DFT results

formula  symmetry  system  functional  result
Na2PbSnO4  P-6m2  -  rSCAN  DOS near EF (about ±0.2 eV) 0.084 states/eV per atom
CaAg₂Ge₂  I4/mmm, tetragonal  +3% isotropic strain within the (001) plane  AM05  DOS near EF (about ±0.2 eV) 0.302 states/eV per atom
BaNbS3  Pm-3m  +0.5% biaxial strain in the (001) plane  AM05  DOS near EF (about ±0.2 eV) 0.287 states/eV per atom; strain energy 0.519 meV/atom; average in-plane stress (σxx + σyy)/2 (tensile > 0) 0.826 GPa
NbWPt₆  P4/mmm, tetragonal  -  LDA  DOS near EF (about ±0.2 eV) 1.489 states/eV per atom
TaCu  P2₁/m, monoclinic  lattice parameters set to TaRh values  HSE  DOS near EF (about ±0.2 eV) 0.632 states/eV per atom; average band velocity magnitude at EF 4.402 10⁵ m/s
LaCu₂Si  Cmcm, orthorhombic  -  r²SCAN  DOS near EF (about ±0.2 eV) 0.537 states/eV per atom
SrCuGa  P6₃/mmc, hexagonal  -  rev-vdW-DF2  DOS near EF (about ±0.2 eV) 0.813 states/eV per atom
Ti₂FeN  P6₃/mmc, hexagonal  -  PBEsol+SOC  DOS near EF (about ±0.2 eV) 0.564 states/eV per atom; maximum spin magnetic moment on a single atom 0.822 μB; magnitude of the largest atomic orbital magnetic moment 0.023 μB